First-principles data

DFT (PBEsol) run on chalcopyrite MgSiAs₂ finished: lowest ω_opt(Γ) (< 0 if imaginary) = 71.01 cm⁻¹, directionally averaged lattice thermal conductivity κL at room temperature = 11.76 W m-1 K-1, in-plane (⊥ c) lattice thermal conductivity at room temperature = 12.07 W m-1 K-1, lattice contribution to the c-axis thermal conductivity at room temperature = 11.15 W m-1 K-1, κl,avg (300 K, no isotope scattering) = 11.88 W m-1 K-1
DFT-LDA run on AgGeSb (space group P6₃mc) finished: lowest ω_opt(Γ) (< 0 if imaginary) = 41.46 cm⁻¹
DFT (PBEsol) run on MgZnTe2 (space group Pmc21), +2.4% biaxial strain in the (100) plane, other dimensions held finished: lowest ω_opt(Γ) (< 0 if imaginary) = 39.38 cm⁻¹, average ε∞ = 7.091, directionally averaged long-wavelength refractive index = 2.663
r2SCAN+D3(BJ) run on Ti₃Sn₂S₅Se₅ (space group P3m1) finished: lowest ω_opt(Γ) (< 0 if imaginary) = 14.79 cm⁻¹
r2SCAN meta-GGA run on Tl2PdCl3Br (space group Amm2), +0.8% uniaxial strain along [001] finished: lowest ω_opt(Γ) (< 0 if imaginary) = 32.23 cm⁻¹, average ε∞ = 3.791, directionally averaged long-wavelength refractive index = 1.947
DFT (PBEsol) run on In₃AlAs₂Sb₂ (space group P3m1), 2 GPa finished: lowest ω_opt(Γ) (< 0 if imaginary) = 21.78 cm⁻¹
WC run on AlGaF₆ (aluminum gallium fluoride) (space group R-3) finished: lowest ω_opt(Γ) (< 0 if imaginary) = 130.5 cm⁻¹
r2SCAN meta-GGA run on Al2BP2As (space group P3m1), -1.5% biaxial strain in the (10-10) plane finished: lowest ω_opt(Γ) (< 0 if imaginary) = 92.43 cm⁻¹, directionally averaged lattice thermal conductivity κL at room temperature = 46.70 W m-1 K-1, in-plane (⊥ c) lattice thermal conductivity at room temperature = 50.34 W m-1 K-1, lattice contribution to the c-axis thermal conductivity at room temperature = 39.42 W m-1 K-1, κl,avg (300 K, no isotope scattering) = 47.05 W m-1 K-1
r2SCAN meta-GGA run on Cu3Zr2TiN6 (space group C2/m) finished: lowest ω_opt(Γ) (< 0 if imaginary) = -96.71 cm⁻¹
HSE06 hybrid DFT run on Mg3ZnGa2Al3 (space group P-62m) finished: lowest ω_opt(Γ) (< 0 if imaginary) = 112.1 cm⁻¹
HSE06 hybrid DFT run on Zn₂Ge₂P₃Sb (space group C2), [010] axis strained uniaxially by -1.2% finished: lowest ω_opt(Γ) (< 0 if imaginary) = 81.50 cm⁻¹
DFT (PBEsol) run on Cs₂RbGaF₆ (cesium rubidium gallium fluoride) (space group R-3) finished: lowest ω_opt(Γ) (< 0 if imaginary) = 23.66 cm⁻¹, average ε∞ = 2.338, directionally averaged long-wavelength refractive index = 1.529, double refraction (ne − no) = 0.000
DFT (PBEsol) run on TaTi₂N₃ (tantalum titanium nitride) (space group P6₃mc) finished: lowest ω_opt(Γ) (< 0 if imaginary) = 25.30 cm⁻¹
SevenNet-l3i5 (machine-learned potential) run on Ta-V-Ti-Ga compound TaVTi₄Ga₂ (space group I4/mmm), -2% (001) biaxial strain (remark: doubtful: it relaxed to a cell whose proportions differ from the given one's by over 8%) finished: lowest ω_opt(Γ) (< 0 if imaginary) = -32.36 cm⁻¹
SevenNet-l3i5+D3(BJ) (machine-learned potential) run on RbAgO₂ (rubidium silver oxide) (space group Pmmm), fixed KAgO₂ cell finished: lowest ω_opt(Γ) (< 0 if imaginary) = 80.56 cm⁻¹
DFT (PBEsol) run on Ti-Ta compound TiTa₄ (space group R-3m), -2.4% (0001) biaxial strain finished: lowest ω_opt(Γ) (< 0 if imaginary) = 98.69 cm⁻¹
r2SCAN meta-GGA run on LaLuCu2O2Te2 (space group P4mm) finished: lowest ω_opt(Γ) (< 0 if imaginary) = 36.18 cm⁻¹, average ε∞ = 8.292, directionally averaged long-wavelength refractive index = 2.880
DFT (PBEsol) run on Ta-Nb-In compound Ta₂NbIn (space group P4/mmm) finished: lowest ω_opt(Γ) (< 0 if imaginary) = 103.6 cm⁻¹, ρph(300 K) in the ab plane = 23.38 uOhm cm, phonon-limited resistivity along the c axis at room temperature = 41.66 uOhm cm, λe-ph = 0.355, electronic mean free path at room temperature = 6.204 nm
HSEsol run on GdSnN (gadolinium tin nitride) (space group P4/nmm) finished: lowest ω_opt(Γ) (< 0 if imaginary) = 22.69 cm⁻¹
r2SCAN meta-GGA run on LaC₃O₆H₃ (space group R3m), fixed LuC₃O₆H₃ cell finished: lowest ω_opt(Γ) (< 0 if imaginary) = -76.64 cm⁻¹, average ε∞ = 3.113, directionally averaged long-wavelength refractive index = 1.764, double refraction (ne − no) = -0.006
PET-OMat-S (machine-learned potential) run on Mg4Rh3Ni (space group R-3m) finished: lowest ω_opt(Γ) (< 0 if imaginary) = 95.82 cm⁻¹
N12 run on PtIn2 (space group Fm-3m), +1.5% shear strain between [110] and [001] finished: lowest ω_opt(Γ) (< 0 if imaginary) = 132.5 cm⁻¹
r2SCAN meta-GGA run on CrFeB₂ (chromium iron boride) (space group Amm2) finished: lowest ω_opt(Γ) (< 0 if imaginary) = 275.7 cm⁻¹
r2SCAN meta-GGA run on In2Al5As6Sb (space group R3m), -2.25% biaxial strain in the (0001) plane finished: lowest ω_opt(Γ) (< 0 if imaginary) = 27.02 cm⁻¹
PET-OMat-S (machine-learned potential) run on NiCu2Sn4 (space group C2/m), +1% uniaxial strain along [001] finished: lowest ω_opt(Γ) (< 0 if imaginary) = 47.58 cm⁻¹
PET-MAD-S 1.6+D3(BJ) (machine-learned potential) run on AuInS₂ (gold indium sulfide) (space group R-3m) finished: lowest ω_opt(Γ) (< 0 if imaginary) = 62.95 cm⁻¹
DFT (PBEsol) run on CsSbTe₂ (space group R3m) finished: lowest ω_opt(Γ) (< 0 if imaginary) = 47.89 cm⁻¹
r2SCAN meta-GGA run on Pt2AuZn3 (space group P4/mmm), at 3 GPa finished: lowest ω_opt(Γ) (< 0 if imaginary) = 46.89 cm⁻¹
SevenNet-l3i5 (machine-learned potential) run on Ba₃MoO₆ (barium molybdenum oxide) (space group C2/m) finished: lowest ω_opt(Γ) (< 0 if imaginary) = 62.54 cm⁻¹
DFT (PBEsol) run on Ba-Cu-In compound BaCuIn₃ (space group Pm-3m) finished: lowest ω_opt(Γ) (< 0 if imaginary) = -49.73 cm⁻¹
HSE06 hybrid DFT run on φ-AgIn₂ (space group I4/mcm), -4.5% equibiaxial strain in (110), other strain components zero finished: lowest ω_opt(Γ) (< 0 if imaginary) = 56.91 cm⁻¹
DFT (PBEsol) run on VTaP2 (space group P-3m1) finished: lowest ω_opt(Γ) (< 0 if imaginary) = 202.8 cm⁻¹, ρph(300 K) in the ab plane = 28.96 uOhm cm, phonon-limited resistivity along the c axis at room temperature = 28.66 uOhm cm, λe-ph = 0.285, electronic mean free path at room temperature = 6.258 nm